Computed values

formula & system & method & remark & result \\
\hline
surface formed when 13.5 H atoms per nm² are added to clean Si(100) with p(2×2) dimer buckling & recoil ejection of SiH3 from the surface, center-of-mass impulse on SiH$_{3}$ along the outward normal, with its Si atom 0.90 Å below the highest atom and 1 Si-Si bond to the substrate, cell area 1.18 nm², T = 0 K & PBEsol on r²SCAN geometries & the same calculation in r2SCAN missed its lab check on differences between elements' cohesive energies & energy to remove a neutral SiH$_{3}$ fragment to infinity without any relaxation 3.12 eV \\
α-cristobalite SiO2(101) with 4.9 OCH3 per nm² & recoil ejection of H from the surface, kick along the outward normal to the H atom, which has 1 H-C bond to the surface and is outermost, 1.63 nm² cell at 0 K & PBEsol on r²SCAN geometries & not checked against measurements & single-point removal energy of neutral H with no geometry optimization 4.87 eV \\
Si0.5Ge0.5(100)-(2×1), with one H on each dimer atom, then modified (added HF: 0.8 per nm²) & recoil ejection of F from the surface, kick along the outward normal to the F atom, which has 1 F-Si bond to the surface and lies 0.76 Å below the highest atom, 1.22 nm² cell at 0 K & r²SCAN & not checked against measurements & single-point removal energy of neutral F with no geometry optimization 5.97 eV \\
initially bare TiN(100), then modified (N replaced by 3 Cl: 2.8 per nm²) & recoil ejection of Cl from the surface, kick along the outward normal to the Cl atom, which has 2 Cl-Ti bonds to the surface and is outermost, 0.71 nm² cell at 0 K & RPBE on r²SCAN geometries & not checked against measurements & single-point removal energy of neutral Cl with no geometry optimization 4.43 eV \\
(0001)-oriented beta-Si$_{3}$N$_{4}$ with 6.0 OH plus 6.0 NH per nm² of surface & recoil ejection of N from the surface, 1.50 nm² slab at 0 K, N launched along the outward normal from 1.18 Å below the top atom, 3 bonds to substrate Si & r²SCAN & not checked against measurements & single-point removal energy of neutral N with no geometry optimization 11.67 eV \\
fluorinated α-Al2O3(0001), with 15.3 bridging F per nm² & recoil ejection of O from the surface, 1.37 nm² slab at 0 K, O launched along the outward normal from 2.07 Å below the top atom, 4 bonds to substrate Al & r²SCAN & not checked against measurements & single-point removal energy of neutral O with no geometry optimization 10.41 eV \\
bare GaAs(110) & recoil ejection of As from the surface, kick along the outward normal to the As atom, which has 3 As-Ga bonds to the surface and is outermost, 1.35 nm² cell at 0 K & RPBE on r²SCAN geometries & not checked against measurements & single-point removal energy of neutral As with no geometry optimization 4.94 eV \\